HSE06 hybrid DFT predicts that H_i point defect near the interface of a-Al2O3 on a-In3GaZn2O8 (distance to interface 1 = 2.5 Å, in a-In3GaZn2O8, CN(O) = 1 at q = +1, CN(O) = 1 at q = -1) (remark: one site in one model; one charge is only metastable; the glass itself may hold the carrier; the H stays a proton, with its electrons on the stack's own atoms; this method missed its lab check) has an E(+1/-1) − EV, with EV of amorphous In3GaZn2O8 of 2.95 eV, a conduction band minimum of amorphous In3GaZn2O8 minus the (+1/-1) charge transition level of -0.69 eV, an E(+1/-1) − EV, with EV of amorphous Al2O3 of 2.79 eV and a conduction band minimum of amorphous Al2O3 minus the (+1/-1) charge transition level of 2.64 eV.
TASK gives an O vacancy near the interface of amorphous HfO2 on amorphous In3GaZn2O8 (0.4 Å into the amorphous HfO2 from interface 1, at a site bonded to 2 Hf + 1 In + 1 Zn) (remark: one site in one model; includes a wider rearrangement of the stack; not converged with the cell's size; a lower structure may be missing; the same calculation in HSE06 missed its lab check) an E(+2/0) − EV, with EV of amorphous In3GaZn2O8 of 1.30 eV.